With RPBE, we obtain for diffusion of the pair of substitutional Mg and a vacancy on Si sites along the (114)[1-10] symmetric tilt grain boundary in C11b MoSi2 (remark: not checked against measurements; may be too low, as the bulk's cell is small) a ΔE<sub>seg</sub> (reference: same defect in bulk MoSi<sub>2</sub>, negative = segregation favored) of -3.88 eV.